Compound  System  Theory  Remark  Result
amorphous InGaZnO4 with 6.9 OH groups/nm²  surface Ga atom (bonded to 4 O; 4.6 Å below the adsorbate-free surface's top heavy atom) beside the adsorbed product of the step O-H* + O-Mg(C5H5)* → (O)2Mg* + CpH (earlier: MgCp2 binds at O-H and loses Cp as CpH), coverage 0.86 per nm²  r2SCAN ΔSCF on r2SCAN+rVV10 geometries  its lab check passed, but had no case like this; one small patch, and a learned potential made the glass; the surface is metastable, as it has a lower form; the product may have lower forms  XPS chemical shift of Ga 2p3/2 from the substrate component 0.07 eV; initial-state contribution to the Ga 2p3/2 core-level shift relative to the substrate peak 0.07 eV; final-state (screening) contribution to the Ga 2p3/2 binding energy shift from the substrate line 0.00 eV
bare GaAs (110) substrate  surface Ga atom (bonded to 3 As, and to O of the adsorbate; 0.5 Å below the adsorbate-free surface's top heavy atom; one of 2 alike) beside reacted O3 (split into O2 (on As and Ga) and O (on Ga)), coverage 0.74 per nm²  HSE06 ΔSCF on r2SCAN+rVV10 geometries  its lab check passed, but had no case like this; other products may be lower  XPS chemical shift of Ga 2p3/2 from the substrate component 0.25 eV